MgTaO3 (Cmcm) by DFT-r2SCAN → density 5.513 g/cm³, ⟨d_NN⟩ 1.918 Å, unit-cell edge length a 5.811 Å, unit-cell parameter b 9.948 Å, unit cell dimension c 5.278 Å, average distance from the Ta site to its first coordination shell 1.790 Å
LaScAl2O6 (P-3m1) by DFT-PBEsol → density 4.707 g/cm³, ⟨d_NN⟩ 1.932 Å, unit-cell edge length a 3.446 Å, unit cell dimension c 11.45 Å, average Sc-site bond length (6 nearest neighbors) 2.177 Å
Pb2Zr3O8 (C2/m) by DFT-r2SCAN → density 6.510 g/cm³, ⟨d_NN⟩ 2.133 Å, unit-cell edge length a 12.31 Å, unit-cell parameter b 6.492 Å, unit cell dimension c 5.557 Å, β angle of the conventional unit cell 110.3 degrees
CoInAl2 (Cmcm) by DFT-r2SCAN → density 5.948 g/cm³, ⟨d_NN⟩ 2.497 Å, unit-cell edge length a 3.721 Å, unit-cell parameter b 9.029 Å, unit cell dimension c 7.568 Å, average In-site bond length (13 nearest neighbors) 2.966 Å